At the HSE level, Rb3Ba2PuO6 in C2/m, No. 12 shows a computed least direct gap of 3.09 eV.
According to HSE, SrPbSn2Se4 in P2/m, No. 10 has a computed least direct gap of 0.54 eV, a computed band gap with spin-orbit coupling of 0.12 eV and a computed least direct gap with spin-orbit coupling of 0.12 eV.
According to r²SCAN, Ba3Al2F12 in Pnnm has a computed least direct gap of 7.95 eV.
According to HSE, Fr2NaPuI6 in Fm-3m has a computed least direct gap of 3.05 eV.